First-principles data

Compound  Symmetry  Case  Functional  Result
RhAgF6  R-3  Cu substituting for Ag, 1 in 4  PBEsol  substitution energy -0.80 eV
beta-KBH₄  -  (0 0 1) facet, film thickness 6.5 Å  TASK  ionisation energy 7.13 eV